Calculated properties

r2SCAN gives La3FeC3 in Cmcm a net magnetic moment of 0.23 μB per atom.
r2SCAN predicts that La₂FeSnO₆ in R3̄, No. 148 (remark: not the ground state) has a volume of 13.1 Å³ per atom.
r2SCAN gives Te substituting for Se (Te_Se) in PtBi₂Se in R3̄m, No. 166 (1 in every 7 substituted) (remark: doubtful) a lattice constant c of 21.48 Å.
r2SCAN predicts that VCr₃(110) surface in Cmcm, No. 63 (9.3 Å thick) has a surface energy of 3.57 J/m².
TM gives Zn₂Cu₃NiSe₈ in Imm2, No. 44 (remark: doubtful: it includes the strain energy of another functional's geometry) a formation energy of -0.08 eV per atom.
PBEsol predicts that Ni5In3 in Cmmm has a density of states within about 0.4 eV of the Fermi level of 0.577 states/eV per atom.
HSE06 predicts that Bi substituting for In (Bi_In) (site 1 of 2) in bixbyite indium oxide (1 in every 16 substituted) (remark: doubtful: it includes the strain energy of another functional's geometry) has a substitution energy of 1.88 eV.
HSE06 predicts that a (110)-cut slab of Ca₂Pd₂In₃ (~8 Å thick, indexed on the ordered crystal's axes, outermost Ca replaced by Li) has a calculated band gap of 0.00 eV.
HSE06 predicts that HfCo2BSi in I4mm has a volume of 11.4 Å³ per atom.
PBEsol gives Rh₂Pt in P3̄m1, No. 164 a density of states within about 0.4 eV of the Fermi level of 1.500 states/eV per atom.
r2SCAN gives a neutral Al-site vacancy (V_Al) (next to 2 N) in Ga₄Al₄N₅As₃ in Cm, No. 8 (cell size N_atoms = 32) a largest shift of a host atom of 0.458 Å.
HSE06 gives CoNi₂Cu₂Al₅(110) surface in P4mm, No. 99 (8.2 Å thick) a density of states within about 0.2 eV of the Fermi level of 0.255 states/eV per atom and a largest spin moment on one atom of 1.617 μB.
PBEsol gives Si substituting for C (Si_C) in MnHgC₄N₄Se₄ in I4̄, No. 82 (1 in every 8 substituted) a lattice constant c of 4.623 Å, a mean distance from the doped site to its nearest neighbour of 1.595 Å and a change in volume per atom of 0.193 %.
PBEsol predicts that ZrNbMn₂(110) surface in Fm3̄m, No. 225 (6.5 Å thick) has a density of states within about 0.2 eV of the Fermi level of 1.046 states/eV per atom, a spin polarisation near the Fermi level of -39.54 % and a largest spin moment on one atom of 2.022 μB.
HSE12s predicts that the (11-20) surface of BaIr in P63/mmc (10.9 Å film) (remark: doubtful: it includes the strain energy of another functional's geometry) has a surface energy of 0.62 J/m².
r2SCAN gives a neutral Sc-site vacancy (V_Sc) in ScIn in P4/mmm, No. 123 (cell size N_atoms = 32) a mean outward shift of the defect site's first shell of neighbours of -0.051 Å and a largest shift of a host atom of 0.117 Å.
r2SCAN+SOC gives a neutral Si interstitial (Siᵢ) in La₂Pt₄AlSi₃ in C222, No. 21 (cell size N_atoms = 30) a density of states within about 0.4 eV of the Fermi level of 0.416 states/eV per atom.
BLYP gives RhCo3 in Pm-3m (remark: doubtful: it includes the strain energy of another functional's geometry) a formation energy of 0.11 eV per atom.
HSE12 predicts that the (010) surface of NiCu2Sn4 in C2/m (4.1 Å film) (remark: doubtful: it includes the strain energy of another functional's geometry) has a surface energy of 0.86 J/m².
r2SCAN gives Ag₂CdSiS₂Se₂ in P1, No. 1 a hole mass (harmonic mean over directions) of 1.018 m_e.
mBEEF predicts that Br substituting for Se (3-fold site) in Sb6Se4Te5 in C2/m (1 in 12) (remark: doubtful: it includes the strain energy of another functional's geometry) has a substitution energy of -0.28 eV.
HSE06 gives the (101) surface of AgSn in I4/m (8.9 Å film) a calculated band gap of 0.00 eV.
MACE-MPA-0 (machine-learned potential) predicts that the (100) surface of MgNi2P2 in I4/mmm (9.6 Å film) has a surface energy of 0.87 J/m².
r2SCAN gives the (010) surface of Sc2Pt4AlSi in Amm2 (8.8 Å film) a work function of 4.11 eV.